Computed values

When an O atom (bonded to 3 In and 1 Zn at 1.97 to 2.24 Å) in underdense amorphous InGaZnO4 of density 5.53 g/cm³ (quenched sample no. 7, free of defects) is calculated with r²SCAN (remark: such values missed their lab check; a learned potential made the glass), the C_Q(¹⁷O) is -2.26 MHz and the EFG tensor asymmetry is 0.56.